formula, space group, case, method, remark, result
calcium lanthanum ruthenium oxide Ca2LaRuO6, "Pc, no. 7", "Cl replacing O (site 4 of 6), 1 in 24", MS-PBEl, not the ground state, total spin moment per cell 11 μB; highest spin moment of any atom 2.026 μB
cobalt nickel germanide CoNiGe, "Pmc21, no. 26", -, LDA, -, D(E) averaged from about 0.4 eV below to about 0.4 eV above EF 0.864 states/eV per atom
Cr23C6, Fm-3m, "Lu substituting for Cr (3-fold site), 1 in 23", optB88-vdW, doubtful: it includes the strain energy of another functional's geometry, ΔE_sub 2.1 eV
ordered Cd0.875Hg0.125S0.5Se0.5, "P1, no. 1", "neutral vacancy on the Se sublattice (site 2 of 4), 32-atom cell, from the pure elements", PET-MAD-S 1.6 (machine-learned potential), -, defect formation enthalpy ΔHf 3.0 eV
ordered ZnS0.25Se0.75, "Cm, no. 8", "neutral vacancy on the Se sublattice (site 2 of 3), 32-atom cell, from the pure elements", r²SCAN, -, defect formation enthalpy ΔHf 3.8 eV
(11-20)-oriented ordered ZrSb0.5P0.5 surface, "P63/mmc, no. 194", 7.6 Å film, HSE06, doubtful: it includes the strain energy of another functional's geometry, specific surface energy 1.6 J/m^2
(11-20)-oriented GaB2P2Sb surface, "P3m1, no. 156", 5.4 Å film, HSE06, doubtful, E_vac − EF 5.2 eV
Ti5Al11, P4mm, "neutral Ti vacancy (site 4 of 5), 32-atom cell", SCAN, -, D(E) averaged from about 0.4 eV below to about 0.4 eV above EF 0.428 states/eV per atom
Ti3InS6, R-3, "Ni substituting for In, 1 in 4", GGA-PBEsol, -, ΔE_sub 0.5 eV
Ta2CrMn8Al intermetallic, "P3m1, no. 156", "neutral vacancy on the Mn sublattice (next to 3 Al, 6 Mn and 3 Ta), 36-atom cell", r2SCAN+rVV10, doubtful, D(E) averaged from about 0.4 eV below to about 0.4 eV above EF 0.970 states/eV per atom; spin polarization ratio near the Fermi energy 6.54 %; total spin moment per cell 21.94 μB; highest spin moment of any atom 2.564 μB
Ca4Cu3Al intermetallic, "Pmm2, no. 25", "Li replacing Cu (site 1 of 3), 1 in 12", HISS, -, D(E) averaged from about 0.4 eV below to about 0.4 eV above EF 0.523 states/eV per atom
LaSc2Al3 intermetallic, "P4/mmm, no. 123", -, r²SCAN, -, atomic volume 22 Å3/atom